[DFT-HSE06] FeTa2S6 (C2/m), sheet, 1 layer (remark: doubtful: it includes the strain energy of another functional's geometry): energy of formation = -0.93 eV per atom
[DFT-r2SCAN] Ga₂In₂PSb₃ (#166): energy of formation = -0.01 eV per atom
[PET-OMat-S (machine-learned potential)] Rb4Mg4Bi3As (I4mm): energy of formation = -0.49 eV per atom
[r2SCAN+SOC] InV₄C₂Sb (#187) (remark: doubtful: it includes the strain energy of another functional's geometry): energy of formation = -0.40 eV per atom
[SevenNet-l3i5 (machine-learned potential)] Ni2GaGe2 (Pmmn): energy of formation = -0.24 eV per atom
[r2SCAN+D3(BJ)] TiZr₂Hf₂Se₁₀ (#8), 2D sheet, 1-layer-thick film: energy of formation = -1.41 eV per atom
[HSE06+D3(BJ)] BiSb3Se4Cl4 (Cm): energy of formation = -0.59 eV per atom
[rVV10] Ni₃Ta (#166) (remark: doubtful: it includes the strain energy of another functional's geometry): energy of formation = -0.29 eV per atom
[MACE-MPA-0 (machine-learned potential)] TiMgN₂ (#166): energy of formation = -1.38 eV per atom
[DFT-r2SCAN] Sr2PbSnO6 (P21/c): energy of formation = -2.20 eV per atom
[DFT-PBEsol] Mo₅WTa₄ (#123): energy of formation = -0.17 eV per atom
[DFT-HSE06] Cu₄RhTa (#216): energy of formation = -0.12 eV per atom
[PBEsol+D3] AgLaSrS₂Te (#63) (remark: doubtful: it includes the strain energy of another functional's geometry): energy of formation = -1.59 eV per atom
[GAM] SrMgZn2Ge2 (P-3m1) (remark: doubtful: it includes the strain energy of another functional's geometry): energy of formation = 0.02 eV per atom
[DFT-r2SCAN] Heusler Fe₂MnGe (remark: doubtful: it includes the strain energy of another functional's geometry): energy of formation = 0.10 eV per atom
[PET-OMat-S (machine-learned potential)] HfSb (#198): energy of formation = -0.52 eV per atom
[SCAN+rVV10] BaLu2O4 (Fd-3m) (remark: doubtful: it includes the strain energy of another functional's geometry): energy of formation = -3.62 eV per atom
[SCAN+rVV10] Au₂Y₂SiGe (#8): energy of formation = -1.09 eV per atom
[DFT-PBEsol] Ti₂ScBa₃O₉ (#164): energy of formation = -3.13 eV per atom
[DFT-PBEsol] Zn6S2SeTe3 (Cm): energy of formation = -0.54 eV per atom
[PET-OMat-S (machine-learned potential)] TaSnSe2 (P63/mmc): energy of formation = -0.62 eV per atom
[BEEF-vdW] In₂Ni₂Mg₃ (#166) (remark: doubtful: it includes the strain energy of another functional's geometry): energy of formation = -0.14 eV per atom
[PET-MAD-S 1.6 (machine-learned potential)] ZnMg₃N (#221): energy of formation = -0.42 eV per atom
[DFT-r2SCAN] Mn₃VTa₂ (#194) (remark: doubtful): energy of formation = -0.12 eV per atom